Computed values

* TmMn6InSn5 in P-6m2: r²SCAN compression modulus 68 GPa
* Ca5Al2 in Ibam, #72, (112) face: r²SCAN surface energy per unit area 0.66 J/m2
* nickel tellurite in Pnma, #62: r2SCAN+U net spin moment 0.00 μB/atom
* Co5Ge3 in C2/c, #15: r²SCAN formation enthalpy 0.00 eV/atom